Calculated properties

PBEsol on HSE06 geometries run on beta-N₄Si₃ (space group #176), pair made of substitutional B on the Si site and substitutional C on the N site, charge +1, spin 1/2, on the N site with 3 Si at a mean 1.73 Å, about C1 symmetry, nucleus: Si with 3 N at 1.72 to 1.73 Å and 1 C at 1.88 Å, 1.88 Å from the atom with the most spin finished: Voronoi spin population of the atom = 0.010 electrons
DD-PBE0 on HSE06 geometries run on Si2N2O (space group Cmc21), O on N's site next to a vacancy of N, charge +1, spin 1/2, about C1 symmetry, nucleus: Si with 1 O at 1.62 Å and 3 N at 1.71 to 1.73 Å, 3.0 Å from the atom with the most spin (remark: this charge is never the stable one) finished: Voronoi spin population of the atom = 0.007 electrons